crystal, space group, method, result
SrCaZn2Si2, P-3m1, r2SCAN, "density of states within about 0.2 eV of the Fermi level 0.182 states/eV per atom; Drude plasma energy (mean over directions) 1.526 eV; Drude plasma energy (in the basal plane) 1.743 eV; Drude plasma energy (along c) 0.951 eV; resistivity times mean free path, ρλ (mean over directions) 83.89 10⁻¹⁶ Ω m²; resistivity times mean free path, ρλ (in the basal plane) 70.49 10⁻¹⁶ Ω m²"
Nb6CN5, P-6m2, r2SCAN, formation energy -1.17 eV per atom